First-principles data

CaTaBiO6 (F-43m), lattice fixed to that of CaTaNbO6 / DFT (PBEsol) / mean distance to the nearest neighbour 2.020 Å / mean distance from the Bi site to its 6 nearest neighbours 2.009 Å
Pb3C2Ge (P3m1) / PET-OMAD-S (machine-learned potential) / formation energy 1.20 eV/atom
Hf3S4Se2 (P-3m1), P-3m1 ordering, 17% unlike pairs / PBE+D3(BJ) / formation energy -1.57 eV/atom
BaFe6Ni3As5 (P63/mmc) / DFT (PBE) / net magnetic moment 0.00 μB/atom
TaW2Mo2C5 (P-6m2) / DFT (PBEsol) / formation energy -0.24 eV/atom
GeSiO4 (P63), -1.5% biaxial strain in the (0001) plane, other dimensions held / MACE-MPA-0 (machine-learned potential) / energy relative to the unstrained cell 2.022 meV/atom / mean in-plane stress, positive in tension -1.299 GPa
TiSi4C5 (R3m), under biaxial strain of +2% in the (0001) plane / DFT (PBEsol) / lattice constant a 3.176 Å / lattice constant c 38.46 Å / density 3.267 g/cm³ / mean distance to the nearest neighbour 1.910 Å / shortest distance from C to its first shell of neighbours 1.884 Å / longest distance from C to its first shell of neighbours 2.055 Å
MgCdTe2 (R3m), +0.75% biaxial strain in the (0001) plane / DFT (PBE) / mean electron effective mass 0.11 m_e
Ta3NbC2N2 (P3m1) / DFT (LDA) (remark: doubtful: it includes the strain energy of another functional's geometry) / formation energy -0.59 eV/atom
VGeGa (Fdd2) / AM05 / density of states within about 0.2 eV of the Fermi level 0.420 states/eV per atom
Fe3NiB2 (Cmcm) / DFT (PBEsol) / net magnetic moment 0.90 μB/atom
dicobalt phosphide (Fm-3m) / optB86b-vdW / bulk modulus 232 GPa
V2Nb2MoC5 (R-3m) / MACE-MPA-0 (machine-learned potential) / shear modulus (Hill average) 165.2 GPa / Young's modulus (Hill average) 423.5 GPa / elastic constant C11 537.8 GPa / elastic constant C12 192.6 GPa / elastic constant C13 247.6 GPa / elastic constant C33 455.8 GPa
GeBi3SbS7 (P3m1) / rVV10 / volume 25.5 Å³/atom
SnSi6C7 (I-4m2) / DFT (PBE) / volume 11.2 Å³/atom
Rb3NaMg4F12 (Im-3m), under biaxial strain of +1.5% in the (111) plane / DFT (PBE) / volume 13.9 Å³/atom
NiIBr, ultrathin sheet / PBEsol+U / largest spin moment on one atom 1.462 μB
GeSi2N4 (P21/m) / DFT (PBE) / formation energy -0.79 eV/atom
TiTa2NbRu4 (Cmmm) / DFT (PBEsol) / density of states within about 0.2 eV of the Fermi level 0.920 states/eV per atom
LaCu2PS2 (I4/mmm) / DFT (PBEsol) / volume 21.9 Å³/atom
PbReS2Se2 (P3m1), at 3 GPa / rev-vdW-DF2 / change in volume -7.379 %
WMo2 (P-3m1), under biaxial strain of -0.5% in the (0001) plane / PET-MAD-S 1.6 (machine-learned potential) (remark: without LO-TO splitting) / highest zone-center phonon frequency 200 cm-1
Zr2TiS6 (P-3m1) / DFT (r2SCAN) / density of states within about 0.2 eV of the Fermi level 0.264 states/eV per atom
TaCrMoC3 (P3m1), ε_biax = +2% in the (0001) plane, all other strains zero / DFT (r2SCAN) / density of states within about 0.2 eV of the Fermi level 0.464 states/eV per atom / spin polarisation near the Fermi level 17.61 % / largest spin moment on one atom 2.138 μB
GeBi4Te7 (P-3m1), ε_biax = +3% in the (0001) plane, all other strains zero / rev-vdW-DF2 / mean distance to the nearest neighbour 3.123 Å / shortest distance from Bi to its first shell of neighbours 3.116 Å / longest distance from Bi to its first shell of neighbours 3.322 Å
SnSiO4 (F-43m) / DFT (PBE) / mean electron effective mass 0.47 m_e
TbN (Fm-3m), +1.6% uniaxial strain along [111] / DFT (PBE) (remark: doubtful) / density of states within about 0.2 eV of the Fermi level 1.030 states/eV per atom / spin polarisation near the Fermi level -93.51 %
BaSrNbTiO6 (Pmmm) / LAK / density of states within about 0.2 eV of the Fermi level 0.230 states/eV per atom
rock-salt lanthanum monophosphide (Fm-3m), under biaxial strain of -3% in the (001) plane / DFT (PBE) (remark: doubtful) / density of states within about 0.2 eV of the Fermi level 0.107 states/eV per atom
Nb5Ge3 (I4/mcm), +2% biaxial strain in the (001) plane / DFT (r2SCAN) / strain normal to the (001) plane -1.480 %
cubic cadmium(II) selenide (F-43m), under uniaxial strain of -1% in the [110] direction / DFT (PBE) / theoretical smallest direct gap 0.437 eV; vs experiment: unstrained CdSe (zincblende, F-43m): band gap 1.7 eV (300 K)
Mg3Zn4S2Se5 (R3m) / PET-OMAD-S (machine-learned potential) / elastic constant C44 15.99 GPa